crystal  space group  system  theory  remark  result
NH3 on Ir(111) in the presence of preadsorbed acac (1.9 ligands/nm²)  -  1.61 nm² cell, acac: acetylacetonate  rev-vdW-DF2  -  net Bader charge on the adsorbate 0.23 e; work function change on adsorption -0.28 eV; highest harmonic wavenumber of the adsorbate 3442 cm-1
ruthenium (0001) bearing a complete H adlayer in the fcc positions  -  C atom (in C5H9N2, which has no bond to the surface; bonded to H and 2 N) of reacted 1,3-dimethylimidazol-2-ylidene (turned into C5H9N2 (with H from the slab, with no bond to the surface)), surface coverage 0.99 nm⁻²  PBEsol ΔSCF on r2SCAN+rVV10 geometries  its lab check passed, but had no case like this; other products may be lower; a charge-transfer final state, so the main line may lie higher  core-level C 1s binding energy (from the Fermi level, calibrated to one measured line) 286.94 eV
gas-phase dissociation SeH(OEt)⁺ → SeH⁺ + OEt  -  -  ωB97M-V//ωB97X-D3(BJ)  not checked against measurements; a structure keeps a stray imaginary mode; the ion is at best metastable  dissociation energy at 0 K 3.31 eV
[VO(OH)3] dissolved in water  -  tetrahedral configuration, multiplicity 1  B3LYP-D4/C-PCM with no outer waters  -  O-H bond length of the most positive H 0.973 Å; zero-point energy 111.6 kJ/mol; coordination number of V 4
CH2CHCHCH2/Mo(110)  -  A = 1.12 nm²  rev-vdW-DF2  -  mean adsorption energy per adsorbate (negative if bound) (0.9 per nm²) -2.90 eV; mean adsorption energy per adsorbate (negative if bound) (1.8 per nm²) -2.86 eV; mean adsorption energy per adsorbate (negative if bound) (2.7 per nm²) -2.76 eV; mean adsorption energy per adsorbate (negative if bound) (3.6 per nm²) -2.56 eV
HfSi2 (hafnium silicide)  Cmcm  interstitial C (C(i))  DFT (PBEsol)  not checked against measurements  formation energy relative to that of C's most stable site (extreme Hf-rich limit, where a native defect costs no energy) 1.17 eV; formation energy relative to that of C's most stable site (extreme Si-rich limit, where a native defect costs no energy) 0.87 eV; formation energy relative to that of C's most stable site (chemical potentials midway between their two extremes) 0.55 eV
Si(100)-(2×1) surface with all dimers doubly occupied by F (one per dimer atom)  -  one impact of a neutral 5 eV H atom, incident along the normal, on a line that passes 1.31 Å from Si 2.5 Å below the top and 0.63 Å from Si 3.9 Å below the top, slab at 0 K, at the moment of the greatest force on the projectile  r2SCAN+rVV10 on r2SCAN geometries  not checked against measurements; one trajectory, not a mean  potential energy (relative to the slab at rest and the projectile far away) 4.31 eV
gaseous Zn(OtBu)  -  name: (tert-butoxo)zinc  binary-encounter-Bethe (BEB) theory on Hartree-Fock orbitals with an ωB97M-V threshold  not checked against measurements  electron-impact ionization rate coefficient (Maxwellian electrons, kT = 2 eV) 4.1e-16 m³/s; electron-impact ionization rate coefficient (Maxwellian electrons, kT = 3 eV) 2.9e-15 m³/s; electron-impact ionization rate coefficient (Maxwellian electrons, kT = 5 eV) 1.9e-14 m³/s; electron-impact ionization rate coefficient (Maxwellian electrons, kT = 10 eV) 9.8e-14 m³/s
zinc-blende InP  F-43m  Y on In's site, neutral  PBEsol (partly with r2SCAN force constants) + T-matrix and Boltzmann transport  the same calculation in r2SCAN missed its lab check  threshold defect concentration (lowering the lattice thermal conductivity at 300 K by 10%) 2.6e+18 cm⁻³; threshold defect concentration (lowering the lattice thermal conductivity at 300 K by 50%) 5.5e+19 cm⁻³
amorphous HfO2 surface bearing 6.7 OH groups per nm²  -  1,3-dimethylimidazol-2-ylidene adsorbed, supercell area of 1.19 nm²  transition-state theory on r2SCAN+rVV10  not checked against measurements; one patch of a glass that a learned potential made  Arrhenius activation energy of molecular desorption (250 °C) 1.57 eV; log10 of the prefactor of molecular desorption in s⁻¹ (250 °C) 17.8; log10 of the rate constant of molecular desorption in s⁻¹ (150 °C) -0.9; log10 of the rate constant of molecular desorption in s⁻¹ (250 °C) 2.7; log10 of the rate constant of molecular desorption in s⁻¹ (350 °C) 5.1; log10 of the rate constant of molecular desorption in s⁻¹ (450 °C) 6.8
gas-phase reaction SiH3(NiPr2) → SiH3(NHiPr) + propene  -  -  ωB97M(2)//PBE0-D3(BJ)  not checked against measurements  reaction enthalpy at 298 K 64.3 kJ/mol
amorphous indium gallium zinc oxide with an atomic ratio of In:Ga:Zn = 1:3:2  -  hydroxyl's O at interstitial H (charge -1; with two electrons trapped on metals)  LAK ΔSCF on r2SCAN geometries  a learned potential made the glass; without the cell's charged background, about 0.2 eV higher per unit of positive charge; some sites may ionize in a larger cell; some sites include a lasting rearrangement of the glass; most sites are probably less stable than at charge +1  core-level O 1s binding-energy shift (relative to its element's mean in the defect-free film, mean over 21 sites) 0.96 eV; core-level O 1s binding-energy shift (relative to its element's mean in the defect-free film, lowest of 21 sites) -0.10 eV; core-level O 1s binding-energy shift (relative to its element's mean in the defect-free film, highest of 21 sites) 1.72 eV; core-level O 1s binding-energy shift (relative to its element's mean in the defect-free film, mean over the 7 sites where it's bonded to 1 Ga and 1 Zn) 1.01 eV; core-level O 1s binding-energy shift (relative to its element's mean in the defect-free film, mean over the 3 sites where it's bonded to 1 In, 1 Ga and 1 Zn) 0.30 eV
alpha-Al2O3  R-3c  N-Ge pair (N(O)–Ge(Al)), charge 0, atom: N with 1 Ge at 1.79 Å and 3 Al at 1.85 to 1.93 Å, part of the defect  PBEsol ΔSCF on r2SCAN geometries  such values missed their lab check  core-level N 1s binding-energy shift (relative to N on O's site at charge -1) 1.44 eV
polar orthorhombic (Pca21) Hf0.5Zr0.5O2  -  (011) film at +2% biaxial strain, one quasi-random Hf16Zr16O64 cell  DFT (r2SCAN)  not checked against measurements  mean static permittivity (at fixed strain) 26.2; static permittivity normal to the film (at fixed strain) 27.0; mean optical permittivity 4.85; static permittivity along the long axis a (at fixed strain) 21.8; static permittivity along b (at fixed strain) 28.4; static permittivity along the polar axis c (at fixed strain) 28.5
bixbyite In2O3  Ia-3  O-Zr pair (O(i)–Zr(In)), charge +1, C1 symmetry, local vibrational mode: the 2nd highest of 2, an asymmetric Zr-O-In stretch  DFT (r2SCAN)  its lab check passed, but had no case like this; may lie within the host's longitudinal optical band  isotope shift of the harmonic wavenumber (¹⁸O in place of ¹⁶O at the defect's O) -14.4 cm-1
the reaction RuH2(PF3)4(g) + 6 Al(C2H5)3(g) → RuAl6(s) + 4 PF3(g) + 18 C2H4(g) + 10 H2(g)  -  -  RPBE//rev-vdW-DF2  this method missed its lab check, putting depositions too far uphill  electronic reaction energy 13.34 eV; reaction free energy with each gas at 1 bar (200 °C) -5.07 eV; reaction free energy with each gas at 1 bar (300 °C) -8.32 eV; reaction free energy with each gas at 1 bar (400 °C) -11.54 eV
CH3N(CH2)CH2C(CH2)O* dissociation to CH2N(CH2)CH2C(CH2)O* + H* at the (111) surface of copper  -  -  harmonic transition-state theory on rev-vdW-DF2  this method missed its lab check on barriers  log10 of the forward rate constant in s⁻¹ (200 °C) 5.5; log10 of the forward rate constant in s⁻¹ (300 °C) 6.9; log10 of the forward rate constant in s⁻¹ (400 °C) 8.0; log10 of the backward rate constant in s⁻¹ (300 °C, per site at unit coverages) 11.2
amorphous indium gallium zinc oxide with an atomic ratio of In:Ga:Zn = 1:3:6  -  O atom (neighbours Ga at 1.79 Å (which has 4 O), Ga at 1.82 Å (4 O), Zn at 2.34 Å (5 O)), pristine, quenched model 2, 1 eV broadening, energies calibrated against the measured ZnO peak  r2SCAN with half a core hole  not checked against measurements; a learned potential made the glass  peak cross-section of the O K-edge absorption (1st of 3 peaks) 1.02 Mb; peak cross-section of the O K-edge absorption (2nd of 3 peaks) 0.80 Mb; peak cross-section of the O K-edge absorption (3rd of 3 peaks) 0.53 Mb
H interstitial in amorphous In-Ga-Zn-O (In:Ga:Zn = 4:1:1)  -  28 sites able to capture electrons sampled, EF − E_CBM = 0  DD-PBE0  a learned potential made the glass  share of sites whose stable charge is +1 100 %
alpha-quartz SiO2  P3221  Se on O's site, in the growth that favours it most, with chemical potentials relative to the elements of -0.77 eV for Se and -4.53 eV for O  r2SCAN with HSE06 band edges  not converged with the cell's size; an unsure finite-size correction; not checked against measurements  formation energy with Fermi level at valence band top (charge +2) -0.90 eV
BSG (Si30B8O72, B:Si = 4:15)  -  reaction Si-O + HF → Si-F + H-O of one molecule with one Si-O bond, site selected as typical, Si–O distance 1.63 Å, first shell of 4 O for the attacked Si and 2 Si for the leaving O, Si–O–Si = 124°  PBE0-D3(BJ) on r2SCAN+rVV10 geometries  the glass is a bond-switching model; the highest of 2 saddles  calculated gap of the cell at Γ (at the transition state) 8.27 eV
gaseous Ir(NO)  -  name: nitrosyliridium  B2GP-PLYP-D3(BJ)//ωB97X-D3(BJ)  not checked against measurements; the double hybrid and the other functionals disagree; includes a large, rough spin-orbit shift; spin-contaminated  vertical ionization energy 8.99 eV; adiabatic ionization energy 8.89 eV
H-terminated Ge(111)  -  reaction BCl3(g) + H* → BCl2* + HCl(g) (exchange with a surface group; the two bonds swap partners) at a surface Ge atom, surface supercell of 1.25 nm²  r2SCAN+rVV10  -  length of the new B-Ge bond in the product 2.05 Å
slab model of the tetragonal ZrO2 (001) surface (P42/nmc, free-standing, 6 cation layers)  -  ε∥ = +3% (biaxial), both faces clean, symmetry constraints on, (hkl) in the 3.6 × 3.6 × 5.2 Å setting  HSE06 on r2SCAN+rVV10 geometries  not checked against measurements  energy of the equally strained crystal that it was cut from relative to the bulk monoclinic (P21/c) phase without strain 215.4 meV per cation
gas-phase reaction [Ti(nPr)4]2 → 2 Ti(nPr)4  -  -  ωB97M(2)//PBE0-D3(BJ)  not checked against measurements; the dimer is a loose pair  dissociation enthalpy at 298 K 31.3 kJ/mol
conversion of HF and SiHF(GeH3)2 to SiHF2(GeH3) and GeH4 in an aqueous medium  -  1 M undissociated species in pure water, implicit solvent only  PBE0-D3(BJ)/SMD//B3LYP-D4  checked against only a few measurements; the continuum hydrates HF too weakly  Gibbs energy of reaction at 25 °C -106.2 kJ/mol
gas-phase reaction GeCl4(NH2Me) → GeCl4 + MeNH2  -  -  ωB97M-V//PBE0-D3(BJ) in PySCF  not checked against measurements  bond dissociation enthalpy at 298 K 36.4 kJ/mol
AlH2(hfac) adsorbed on Rh(111)  -  hfac: hexafluoroacetylacetonate  r2SCAN+rVV10//rev-vdW-DF2  the same calculation in rev-vdW-DF2 missed its lab check on binding energies; some starts fell apart, so it may be short-lived; the slab's lower magnetic state isn't used  harmonic free energy of adsorption at 10 Pa (200 °C) -2.44 eV; harmonic free energy of adsorption at 10 Pa (300 °C) -2.12 eV; harmonic free energy of adsorption at 10 Pa (400 °C) -1.81 eV
wurtzite-structure Al0.67Sc0.33N containing 4.17 at.% calcium and 4.17 at.% titanium relative to total cations  -  no applied stress, one SQS realization with cell contents Al28Sc16Ti2Ca2N48  hybrid DFT (HSE06)  the same calculation in r2SCAN+rVV10 missed its lab check  electromechanical coupling kt² 22.4 %
4H-SiC  -  vacant C site (Va(C)), at a cubic (k) C lattice site, total spin moment 0 μB in the 0 charge state and 1 μB in the -1 charge state  HISS + one-dimensional multiphonon theory with HSE06 coupling  one charge is never the lowest (negative U); the carrier changes its orbital on the way; from an extrapolated curve; such values missed their lab check badly, and real capture can be far faster  direct multiphonon capture cross-section at 300 K (electron capture at charge 0) 1.3e-16 cm²
a-SiOC (9 at.% C, H-free, Si42C10O64 supercell)  -  one Ar atom, guest stationary in the most stable position of one cell, its centre 3.45 Å from the nearest atom of the empty glass, nearest guest–host pair Ar–O at 3.45 Å  r2SCAN+rVV10  the glass is a bond-switching model  harmonic wavenumber of the guest with the glass held still (highest mode) 50 cm-1; harmonic wavenumber of the guest with the glass held still (2nd highest mode) 30 cm-1
surface reaction CoCl2(ads) + Al(ads) → AlCl(ads) + CoCl(ads) on Al/Co-terminated CoAl(110)  -  -  rev-vdW-DF2  the saddle is only one stage's, and another may be higher; DFT didn't follow the whole path  Co-Cl distance in the transition state (breaking bond) 2.16 Å; Cl-Al distance in the transition state (forming bond) 3.11 Å; magnitude of the transition state's imaginary frequency (rigid slab) 77 cm-1; net Bader charge on the adsorbate in the transition state -0.45 e; zero-point correction to the forward barrier -0.01 eV